Calculated properties

Hf4Zr6AlVN12 (C2) by r²SCAN (remark: doubtful: it includes the strain energy of another functional's geometry) → Hf₂Zr₃VN₆–Hf₂Zr₃AlN₆ mixing energy (C2 endmembers as reference) -12.83 meV atom⁻¹